First-principles data

CrWMo2As4I4, sheet / revPBE (remark: doubtful: it includes the strain energy of another functional's geometry) / enthalpy of mixing from the two-dimensional end members WMoAs₂I₂ and CrMoAs₂I₂ of the same structure type 59.35 meV atom⁻¹
cadmium hafnate (space group Cm) / GGA-PBEsol / E_f -2.53 eV/atom
tetragonal tungstic oxide (space group P4/ncc), neutral oxygen vacancy (next to 1 W), 32-atom cell, W-rich / GGA-PBEsol / defect formation enthalpy ΔHf 0.21 eV
tin antimonide(100) surface (space group I4̄m2), 11.9 Å film / GGA-PBEsol / electron work function 4.25 eV
LaMn2Si2 (space group I4/mmm), (101) surface, 3.8 Å film / GGA-PBE / average DOS within approximately ±0.2 eV of the Fermi level 0.828 states/eV per atom / spin polarization near EF -0.45 % / maximum local spin moment 2.939 Bohr magnetons
dibarium nitride(112̄0) surface (space group R3̄m), 8.1 Å film / PET-OMAD-S (machine-learned potential) / surface energy per unit area 0.12 J m-2
ordered Sn₀.₂₅Si₀.₁₂₅Ge₀.₆₂₅ (space group P3m1) / PW91 (remark: doubtful: it includes the strain energy of another functional's geometry) / excess enthalpy over a mechanical mixture of P3m1 SnGe₃ and P3m1 SnSi₃ 5.589 meV atom⁻¹
CdHg4ZnSe6 (space group Cm) / GGA-PBEsol / a-axis length 7.394 Å / lattice constant b 12.80 Å / c lattice constant 7.399 Å / ∠(a, c) of the conventional cell 109.4 °
RuB2 (space group Pmmn), Fe substituting for Ru, 1 in 8 / GGA-PBEsol / average DOS within approximately ±0.4 eV of the Fermi level 0.280 states/eV per atom
GaAlO₃(112̄0) surface (space group R3c), 7.3 Å film / GGA-PBE / E_vac − E_CBM 4.84 eV
ordered Mg₀.₅Zn₀.₅O (space group Ima2), neutral oxygen vacancy (next to 1 Mg and 3 Zn), 32-atom cell, from the pure elements / GGA-PBE (remark: doubtful: it includes the strain energy of another functional's geometry) / defect formation enthalpy ΔHf 3.96 eV
Sb₂OTe₂ (space group C2/m), 2D slab, 1 layer / PBE+D3(BJ) / cleavage energy Ecl 0.56 J m-2
L10 iron platinum(110) surface (space group P4/mmm), 3.8 Å film / GGA-PBEsol / surface energy per unit area 2.48 J m-2
InAl₂AsBi₂(010) surface (space group Cm), 4.5 Å film / GGA-PBEsol / E_vac − E_CBM 3.40 eV
Ba2SrCa3Hg4 (space group Pm) / GGA-PBEsol / mass density 6.230 g/cc / average nearest-neighbour interatomic distance 3.260 Å / a-axis length 8.642 Å / lattice constant b 4.351 Å / c lattice constant 9.109 Å / ∠(a, c) of the conventional cell 90.94 °
LaCuSi (space group P6₃/mmc), substitutional gallium impurity at the silicon site, 1 in 8 / GGA-PBE / average DOS within approximately ±0.4 eV of the Fermi level 0.672 states/eV per atom
CdNiSe₂(112̄0) surface (space group R3m), 6.1 Å film / GGA-PBE / average nearest-neighbour interatomic distance 2.383 Å / extent of the slab's atomic coordinates along the surface normal 4.933 Å / shortest interatomic distance 2.290 Å
ordered Nb₀.₈Ta₀.₂C (space group Amm2) / LDA / average DOS within approximately ±0.4 eV of the Fermi level 0.765 states/eV per atom
yttrium orthotantalate (space group P2₁) / MACE-MPA-0 (machine-learned potential) / lowest q = 0 optical phonon frequency ν_opt (minus sign if imaginary) 97.88 cm⁻¹
carbon, substitutional boron impurity in a sheet, 12.5% B / r²SCAN (remark: doubtful) / net spin magnetic moment per cell 0.167 Bohr magnetons / maximum local spin moment 0.043 Bohr magnetons
InGaAl₂Sb₄ (space group Pm), substitutional mercury impurity at the aluminum site (site 1 of 2), 1 in 8 / GGA-PBE / substitution energy 0.80 eV
AgPTe3 (space group C2/m) / r²SCAN / calculated band gap Eg 0.00 eV
elpasolite-type Cs₂AgInF₆(110) surface, 12.7 Å film / PET-OMAD-S (machine-learned potential) / surface energy per unit area 0.29 J m-2
ordered Sc₀.₅Al₀.₅N(112̄0) surface (space group R3m), 9.8 Å film / HSE06 / IP 4.85 eV
Pb₄S₂SeTe (space group P1̄), neutral tellurium vacancy, 32-atom cell / PW91 / calculated widest band gap in the vicinity of the Fermi level 0.274 eV / calculated E_LUMO − E_HOMO 0.274 eV
LaRhSi₃ (space group I4mm), neutral antisite rhodium on the silicon sublattice (5-fold site), 25-atom cell, from the pure elements / r²SCAN (remark: doubtful: a label or description may not fit the structure that was computed) / defect formation enthalpy ΔHf -0.48 eV
marcasite-type ruthenium diantimonide(010) surface (space group Pnnm), 16.7 Å film / GGA-PBE / electron work function 4.62 eV
gamma-magnesium silver antimonide, substitutional silicon impurity at the antimony site, 1 in 8 / PET-MAD-S 1.6 (machine-learned potential) / substitution energy 0.84 eV
NbNO(110) surface (space group I4₁md), 7.0 Å film / LAK / IP 6.57 eV
NbW3S8 (space group Pmm2), Te substituting for S (site 3 of 4), 1 in 16 / LDA (remark: doubtful: it includes the strain energy of another functional's geometry) / substitution energy 1.86 eV
ordered Na₁.₅Li₁.₅Bi (space group P6̄m2), substitutional antimony impurity at the bismuth site (next to 2 Li and 9 Na), 1 in 6 / revPBE+D3(BJ) (remark: doubtful: it includes the strain energy of another functional's geometry) / substitution energy -0.36 eV
Bi₂ScSbSe₂Te₄ (space group Pm), 2D slab, 2 layers / HSE06 / calculated band gap Eg 1.16 eV